- LiInS2 [P-4m2]: r²SCAN crystal density 3.402 g cm⁻³, average nearest-neighbour interatomic distance 2.439 Å, unit cell dimension a 3.968 Å, unit-cell edge length c 5.764 Å, avg. NN distance at the Li site (4 neighbors) 2.426 Å; vs experiment: LiInS2 (Pna21): density 3.44 g/cm³ (single crystal, annealed, rose-coloured)
- K2HfH6 [P-62m], +0.5% biaxial strain parallel to (0001): HSE06+BSE binding energy E_b of the lowest-energy direct exciton 1.072 eV, spectral position of the lowest-energy bright exciton 4.179 eV, index of refraction at 589 nm (excitons included) 2.161